Computed values

The reaction SiH2* → SiH* + H* (decomposition of an adsorbed fragment; the group's H moves to a surface Si atom that is two bonds from its site) bridging the two atoms of one dimer (Si and Si) on otherwise clean Si(001)-2×1, strained by −1.5% in its plane (2.29 nm² cell) was studied in transition-state theory on r2SCAN+rVV10 (remark: this method missed its lab check on barriers; the path was followed in a higher electronic state), where its log10[k(400 °C)/s⁻¹] equals 5.4, its log10[k(600 °C)/s⁻¹] equals 7.1, its log10[k(800 °C)/s⁻¹] equals 8.2 and its log10[k(1000 °C)/s⁻¹] equals 9.0. Within transition-state theory on r2SCAN+rVV10, the reaction BCl* → B* + Cl* (decomposition of an adsorbed fragment; the group's Cl moves to a surface Ge atom that is three or more bonds from its site) bridging neighbouring atoms of two dimers in one row (Ge and Ge) on otherwise clean Si(001)-2×1, with its top layer of Ge (2.36 nm² cell) (remark: this method missed its lab check on barriers; the surface rearranged as it relaxed) is found to have a log10[k(400 °C)/s⁻¹] of 3.6, a log10[k(600 °C)/s⁻¹] of 5.8, a log10[k(800 °C)/s⁻¹] of 7.2 and a log10[k(1000 °C)/s⁻¹] of 8.1.